First-principles data

- a-SiO$_{2}$ (4.1 OH/nm²), band of the O-H stretch of OH bonded to Hf (the higher in wavenumber of 2 such; one mode per cell) at the reacting site before the step O-H* + O-Hf(OH)3* → (O)2Hf(OH)2* + H2O (earlier: HfCl4 binds at O-H and loses Cl as HCl, then H2O replaces the grafted group's Cl with OH, releasing HCl (three times)), 1.5 nm² cell: DFT (PBEsol) (remark: not checked against measurements; one small patch, and a learned potential made the glass; rough, from few k-points) infrared intensity (per cell, summed over both in-plane directions) 37 km/mol